DFT results

Task: estimate the TM result for moganite (SiO2) (No. 15) (ε_biax = +3% in the (100) plane, all other strains zero).
Answer: theoretical band gap 5.70 eV
Measurements on unstrained SiO2 (α-quartz, P3121) find a band gap of 8.9 eV.

Q: What does optB88-vdW give for rhombohedral MoS2?
A: The theoretical band gap is 0.93 eV.

Q: What does HSE06 give for Al7As2Sb5 (R3m) (+1% uniaxial strain along [11-20])?
A: The theoretical band gap is 1.05 eV.

Q: What does HSE06 give for the scandium zirconium titanium antimonide ScZrTi2Sb2 (No. 107)?
A: The theoretical band gap is 0.00 eV.